Simulation summary

Task: estimate the DFT-PBE result for Al5In3N4P4 (space group Cm).
Answer: E_f -0.43 eV/atom

Q: What does DFT-PBEsol give for HfSnO4 (space group #11)?
A: The E_f is -2.72 eV/atom.

Q: What does SevenNet-0 (machine-learned potential) give for ordered Ga0.6Al0.4As0.2Sb0.8 (space group #8)?
A: The E_f is -0.20 eV/atom.

Q: What does DFT-PBEsol give for Si2CGe (space group #160)?
A: The E_f is 0.33 eV/atom.